Computed values

At the DFT-PBEsol level, MoHfFeAl (P4mm) shows a net magnetization of 0.2 μB per atom.
At the DFT (r2SCAN) level, Hf2Mn3Fe (R-3m) (+2% uniaxial strain along [0001]) shows a net magnetization of 0.9 μB per atom.
At the optB88-vdW level, cubic Ni₂Al (Fd3̄m) (at the lattice parameters of Ni₂In) shows a net magnetization of 0.0 μB per atom.
At the DFT (LDA) level, tetragonal MnPt₈ (I4/mmm) shows a net magnetization of 0.5 μB per atom.
According to hybrid DFT (HSE06), monoclinic Mg₃Pt₆CoNi₂ (C2/m) has a net magnetization of 0.5 μB per atom.
At the hybrid DFT (HSE06) level, MoTlOCl4 (C2) (+1.5% biaxial strain in the (100) plane, other dimensions held) shows a net magnetization of 0.1 μB per atom.
According to DFT (r2SCAN), rhombohedral TiV₂MoO₆ (R3) (+2.4% (112̄0) biaxial strain) (remark: doubtful) has a net magnetization of 0.2 μB per atom.
According to DFT-PBEsol, Fe5Rh (C2/m) has a net magnetization of 2.2 μB per atom.